Computed values

Task: estimate the HSE06 result for a Mg dopant on an Al site in ordered Sc0.125Al0.875N in #8 (alloy with ordered site occupancy, 2a crystallographic site with 4 adjacent nitrogen atoms, 1.91 Å away on average) (remark: this charge state isn't settled).
Answer: shortest Mg–N bond length, q = +1 1.98 angstrom and Mg dopant offset from the lattice site at q = +1 0.12 angstrom